Calculated properties

crystal; case; method; electron affinity [eV]
ZnI2; selenium-on-iodine substitution (Se_{I}) in a sheet, site fraction 1/24; r²SCAN; 5.34